First-principles data

compound, system, functional, remark, result
Ge segregant at the Σ3 (111)[1-10] STGB in bcc Mo, one solute per 0.69 nm² of boundary area, PBEsol, only its sign in r2SCAN was checked against measurements, "Rice-Wang change in work of separation per solute atom, solute at its most stable site on either fracture surface (negative if embrittling) -0.94 eV"
sigma-5 (210)[001] symmetric tilt grain boundary in fcc Cu with F impurity, one solute per 0.86 nm² of boundary area, PBEsol, only its sign in r2SCAN was checked against measurements, "effect of solute on work of separation, per solute atom, Rice-Wang (positive = cohesion-enhancing, negative = embrittling), without solute rearrangement to other surface sites -1.55 eV"
F at the Mo(001)/TiN(001) coincidence interface, "areal solute density 1/0.79 nm⁻², commensurate 8:9 surface cells, θ = 45°, ε(TiN) = -0.7%, -0.7%", r2SCAN, "this method missed its lab check; an idealized interface, with no sites tried inside the TiN", "Rice-Wang embrittlement energy per solute atom, signed negative for embrittlers and positive for cohesion enhancers, solute ending up on the TiN fracture surface -1.75 eV; ΔW_sep/A, solute on the TiN fracture surface -0.35 J/m²"
interstitial N at the coincidence interface of C54 TiSi2(001) with two sheets of graphene, "one solute atom per 0.59 nm², matched at 1:4 surface cells, rotated by 0.1°, graphene strained by -2.8% and -3.4%, with a the shortest axis and c the longest", RPBE+D4, "the same calculation in r2SCAN missed its lab check; an idealized interface, with no sites tried inside the graphene", "Rice-Wang embrittlement energy per solute atom, signed negative for embrittlers and positive for cohesion enhancers, solute ending up on the TiSi2 fracture surface -0.48 eV"
interstitial oxygen at the (210)[001] Σ5 symmetric tilt grain boundary of L1₂ Al3Sc, one solute per 1.12 nm² of boundary area, RPBE, not checked against measurements, "effect of solute on work of separation, per solute atom, Rice-Wang (positive = cohesion-enhancing, negative = embrittling), without solute rearrangement to other surface sites 0.24 eV"
hydrogen at the coincidence-lattice interface between Cu(111) and the C-terminated (-1-1-1) face of cubic 3C-SiC, "areal solute density 1/0.72 nm⁻², commensurate 13:9 surface cells, θ = 13.9°, ε(SiC) = -1.4%, -1.4%", r2SCAN, "this method missed its lab check; an idealized interface, with no sites tried inside the SiC", "ΔW_sep per solute atom (Rice-Wang), solute on the Cu fracture surface, negative for embrittlement -0.27 eV; ΔW_sep (solute on the Cu fracture surface) -0.06 J/m²"
Al at the Σ5 (001) twist grain boundary in fcc Ir, one solute atom per 0.74 nm², PBEsol, only its sign in r2SCAN was checked against measurements, "effect of solute on work of separation, per solute atom, Rice-Wang (positive = cohesion-enhancing, negative = embrittling), without solute rearrangement to other surface sites -0.16 eV"
Ag at the Σ5 (310)[001] symmetric tilt grain boundary in fcc Rh, one solute atom per 0.91 nm², PBEsol, only its sign in r2SCAN was checked against measurements, "Rice-Wang change in work of separation per solute atom, solute at its most stable site on either fracture surface (negative if embrittling) -0.98 eV"
P solute at the (10-12)[1-210] symmetrical tilt grain boundary in hcp Ru, one solute per 0.69 nm² of boundary area, r2SCAN, only its sign was checked against measurements, "Rice-Wang change in work of separation per solute atom, solute at its most stable site on either fracture surface (negative if embrittling) -1.73 eV; change in work of separation per area, solute in the most favourable surface site on either side of the fracture -0.40 J/m²"
interstitial F at the B20 CoSi(001)/N-terminated TiN(111) interface, "areal solute density 1/1.15 nm⁻², commensurate 6:15 surface cells, θ = 0°, ε(TiN) = 1.5%, -2.4%", r2SCAN, "this method missed its lab check; an idealized interface, with no sites tried inside the TiN; may not be fully relaxed; the host has moments that may be an artifact; the interface was relaxed in a higher electronic state", "Rice-Wang embrittlement energy per solute atom, signed negative for embrittlers and positive for cohesion enhancers, solute ending up on the CoSi fracture surface -2.19 eV; ΔW_sep/A, solute on the CoSi fracture surface -0.30 J/m²"
interstitial N at the (211) twin boundary in C11b WSi2, one solute per 0.85 nm² of boundary area, RPBE, not checked against measurements, "Rice-Wang change in work of separation per solute atom, solute at its most stable site on either fracture surface (negative if embrittling) -1.97 eV"
interstitial F at the coincidence interface of RuAl(110) with Ti-terminated TiN(111), "one solute atom per 1.64 nm², matched at 13:21 surface cells, rotated by 11.3°, TiN strained by 1.7% and -1.2%", r2SCAN, "this method missed its lab check; an idealized interface, with no sites tried inside the TiN; the conductor would break within itself first", "Rice-Wang embrittlement energy per solute atom, signed negative for embrittlers and positive for cohesion enhancers, solute ending up on the RuAl fracture surface -1.43 eV; ΔW_sep/A, solute on the RuAl fracture surface -0.14 J/m²"
S substituting for Ni at the coincidence interface of NiAl(110) with Ta-terminated WC-type TaN(0001), "one solute atom per 1.51 nm², matched at 13:20 surface cells, rotated by 16.1°, TaN strained by 1.5% and -0.6%", r2SCAN, "this method missed its lab check; an idealized interface, with no sites tried inside the TaN; the host has moments that may be an artifact; the conductor would break within itself first", "Rice-Wang embrittlement energy per solute atom, signed negative for embrittlers and positive for cohesion enhancers, solute ending up on the TaN fracture surface -3.41 eV; ΔW_sep/A, solute on the TaN fracture surface -0.36 J/m²"
interstitial F at the (103)[010] symmetric tilt grain boundary in C11b MoSi2, one solute per 0.99 nm² of boundary area, RPBE, not checked against measurements, "Rice-Wang change in work of separation per solute atom, solute at its most stable site on either fracture surface (negative if embrittling) -4.74 eV"
coherent Rh(111)/Ru(0001) interface doped with H, "areal solute density 1/0.75 nm⁻², commensurate 1:1 surface cells, θ = 0°, ε(Ru) = -0.6%, -0.6%", r2SCAN, "this method missed its lab check; an idealized interface, with no sites tried inside the Ru; the host has moments that may be an artifact; the conductor would break within itself first", "ΔW_sep per solute atom (Rice-Wang), solute on the Ru fracture surface, negative for embrittlement -0.89 eV; ΔW_sep (solute on the Ru fracture surface) -0.19 J/m²"
Co-site Ag at the Σ11 symmetric tilt grain boundary with (113) boundary plane and [1-10] tilt axis in fluorite CoSi2, one solute per 0.94 nm² of boundary area, RPBE, not checked against measurements; the fracture surfaces are metastable, "Rice-Wang change in work of separation per solute atom, solute at its most stable site on either fracture surface (negative if embrittling) -1.61 eV"